First-principles data

According to TM, a W$_\text{Ge}$ center in Cu$_2$GeTe$_3$ (Cm) (1 in every 5 substituted) (remark: doubtful: the average over energy may be far from the value at the Fermi level itself, and can even change the other way) has a density of states within about 0.4 eV of the Fermi energy of 0.249 states/eV per atom.
At the SOGGA level, a neutral Au$_\text{Al}$ center in AlAu$_2$Mn (P6$_3$/mmc) (32-atom simulation cell) shows a density of states within about 0.4 eV of the Fermi energy of 0.370 states/eV per atom, a near-E$_F$ spin polarization of -17.65 % and a max. atomic spin moment m$_s$ of 4.049 μB.
According to PBEsol, CaAs (P$\bar{6}$2m) has a density of states within about 0.4 eV of the Fermi energy of 0.143 states/eV per atom.
At the PBEsol level, a neutral Pt$_\text{Ni}$ center (site 5 of 6) in Ni$_6$Pt$_5$ (P1) (33-atom simulation cell) shows a density of states within about 0.4 eV of the Fermi energy of 1.470 states/eV per atom, a near-E$_F$ spin polarization of -40.18 %, a total spin moment per cell of 16.79 μB and a max. atomic spin moment m$_s$ of 0.769 μB.